Q: What does HSE06 give for a substitutional B impurity at the C site adjacent to a substitutional Ga impurity at the Si site in 4H-silicon carbide (lowest formation energy configuration for each q) (remark: not checked against measurements)?
A: The defect relaxation volume for q = 0 is 9.0 Å³, the dE_f/dε for biaxial strain in the (001) plane, tension positive, q = 0 is -185 meV/%, the lowest slope of formation energy vs. tensile strain among defect orientations, uniaxial stress along [100], charge 0 is -147 meV/% and the strain derivative of the defect formation energy for uniaxial stress along [100] (tensile strain positive), charge state 0, maximum over defect orientations is -36 meV/%.

Task: estimate the HSE06 result for a substitutional La impurity at the Al site adjacent to a substitutional La impurity at the Al site in alpha-aluminium oxide in R-3c (lowest formation energy configuration for each q) (remark: not checked against measurements).
Answer: relaxation volume for q = +1, E_F at the VBM 35.1 Å³ and V_rel (q = +1, E_F = CBM) 43.3 Å³

Q: What does HSEsol give for Sn on Hf's site next to Y on Hf's site in monoclinic HfO2 in P21/c (in its lowest form at each charge) (remark: not checked against measurements)?
A: The defect relaxation volume for q = 0 is 8.6 Å³.

Q: What does r2SCAN give for S on O's site next to a vacancy of Si in alpha-quartz SiO2 in P3221 (in its lowest form at each charge) (remark: not checked against measurements)?
A: The relaxation volume for q = +2, E_F at the VBM is -2.6 Å³, the V_rel (q = +2, E_F = CBM) is 27.2 Å³, the slope of defect formation energy vs. (001) biaxial tensile strain, charge state +2, Fermi level at VBM is 7 meV/%, the dE_f/dε for uniaxial stress ∥ [100] (ε > 0 in tension, q = +2, E_F = E_VBM, min. over orientations) is -33 meV/% and the formation energy change per unit tensile strain under [100] uniaxial stress, highest value over orientations, q = +2, E_F at the valence band maximum is 46 meV/%.